First-principles data

Task: estimate the HSE06 hybrid DFT result for trigonal CaCu2AsP (P3m1).
Answer: electronic density of states near the Fermi level (within about 0.4 eV) 0.462 states/eV per atom

Q: What does GW (G0W0 from r²SCAN) give for orthorhombic magnesium aluminum gallium oxide (MgAlGaO4) (Imma)?
A: The calculated band gap Eg is 6.7 eV.

Task: estimate the r2SCAN meta-GGA result for anti-Ruddlesden-Popper Na4OI2.
Answer: formation energy -1.5 eV atom⁻¹

Task: estimate the r2SCAN meta-GGA result for the (110) orthorhombic In3As2Sb surface (Cmc2_1) (4.3-Å-thick slab).
Answer: nearest-neighbor distance averaged over all atoms 2.624 Å, separation of the film's two opposite outermost atomic planes 3.863 Å and closest atom–atom distance 2.587 Å

Q: What does PET-MAD-S 1.6 (machine-learned potential) give for a Ba-on-Th substitution in Th2Al2C3 (Pnnm, #58) (substitution level 1/8)?
A: The ΔE_sub is 3.1 eV.

Task: estimate the GGA-PBEsol result for Al substituting for Hf in HfSi2 (C2/c) (1 in 10).
Answer: electronic density of states near the Fermi level (within about 0.4 eV) 0.283 states/eV per atom

Q: What does r²SCAN+SOC give for trigonal Au-Ag compound Au7Ag2 (P-31m) (remark: doubtful)?
A: The electronic density of states near the Fermi level (within about 0.4 eV) is 0.328 states/eV per atom.

Task: estimate the PET-OMat-S+D3(BJ) (machine-learned potential) result for a free-standing 2D crystal of monoclinic TiSnS3Se (Pm) (1-layer slab).
Answer: cleavage energy 0.4 J/m^2